Simulation summary

At the rev-vdW-DF2 level, Hf2ZrS3Se3 (space group Cm, monoclinic) shows a formation energy per atom of -1.54 eV per atom.